First-principles data

At the BEEF-vdW level, the point defect V_{Ni}^{0} in Al3NiMg2 (space group P63/mmc, no. 194) (36-site supercell) shows a density of electronic states g(E) within roughly 0.4 eV on either side of the Fermi level of 0.346 states/eV per atom. According to r2SCAN-L, the point defect V_{Ga}^{0} in GaZr4C2 (space group Cmcm, no. 63) (42-site supercell) has a density of electronic states g(E) within roughly 0.4 eV on either side of the Fermi level of 0.568 states/eV per atom. At the r²SCAN level, Ga4BAs5 (space group R3m, no. 160) shows a length of lattice vector a of 3.894 Å and a c-axis lattice parameter of 47.87 Å. At the DFT-LDA level, P substituting for Te (site 3 of 3) in ZrMoSeTe3 (space group P3m1) (1 in 12) shows a density of electronic states g(E) within roughly 0.4 eV on either side of the Fermi level of 0.388 states/eV per atom. According to r²SCAN, the (001) MoTiSi surface (space group Pnma, no. 62) (slab thickness = 16.1 Å) has a vacuum work function of 4.4 eV. At the DFT-LDA level, Al2Ga5InAs8 (space group C2, no. 5) shows a computed electronic band gap of 0.4 eV. At the PET-OMat-S+D3(BJ) (machine-learned potential) level, Cd4MgSe5 (space group Cm, no. 8) shows a B0 of 50 GPa. At the DFT-LDA level, TlAg2AsS4 (space group I222, no. 23) (remark: without LO-TO splitting) shows a top zone-centre optical mode of 386 cm-1.